DFT results

Q: What does r2SCAN on HSE06 geometries give for Fe on C's site in C (space group Fd-3m) (charge -1, spin 1/2, about C3v symmetry, nucleus: C with 4 C at 1.49 to 1.55 Å, 2.64 Å from the atom with the most spin, mean of 3 alike) (remark: in a test radical the isotropic part was over 25% off the all-electron value)?
A: The isotropic ¹³C hyperfine coupling constant is 17.6 MHz and the anisotropic ¹³C HFC A_aniso (A∥ = A_iso + 2A_aniso) is 1.86 MHz.

Task: estimate the r2SCAN on HSE06 geometries result for Mn_Si in 3C-SiC (space group F-43m, #216) (3C polytype, charge -2, spin 5/2, about Td symmetry, nucleus: C with 3 Si at 1.82 Å and 1 Mn at 2.06 Å, 2.06 Å from the atom with the most spin, mean of 4 alike) (remark: in a test radical the isotropic part was over 25% off the all-electron value).
Answer: isotropic ¹³C hyperfine coupling constant -5.25 MHz and anisotropic ¹³C HFC A_aniso (A∥ = A_iso + 2A_aniso) 1.13 MHz